Computed values

Formula & Space group & Theory & V/N [Å³ per atom] \\
\hline
NaVSb$_{2}$ & P-6m2 & r2SCAN+rVV10 & 23.8 \\
Y$_{4}$NiZn$_{3}$ & Im-3m & r2SCAN & 21.7 \\
CdMo$_{6}$S$_{8}$ & R-3 & r2SCAN & 18.5 \\
ThPa$_{3}$Co$_{4}$Sn$_{4}$ & I-42m & PBEsol & 21.2 \\
RhCuGaAl & Cmme & r2SCAN & 13.2 \\
TiV2Re & Fm-3m & r2SCAN & 14.3 \\
Pd3Ag5Cd8 & Pmm2 & r2SCAN & 18.0 \\
TlYO$_{2}$ & R-3m & r2SCAN & 16.9 \\